Calculated properties

The (100) surface of löllingite-type ruthenium diarsenide (thickness t = 5.4 Å) was studied in PBEsol, where its surface energy per unit area equals 2.24 J/m2.

Within LDA, the (100) surface of tetragonal titanium niobium oxide (TiNbO4) (space group P-421m, tetragonal) (thickness t = 4.7 Å) is found to have a surface energy per unit area of 1.27 J/m2.

The (11-20) surface of rhombohedral ordered Cd0.2Zn0.8S0.6Te0.4 (space group R3m, rhombohedral) (thickness t = 8.3 Å) was studied in PBE, where its surface energy per unit area equals 0.18 J/m2.

Within WC, the (110) surface of PtInGa (space group F-43m) (8.8 Å film) (remark: doubtful: it includes the strain energy of another functional's geometry) is found to have a surface energy per unit area of 1.03 J/m2.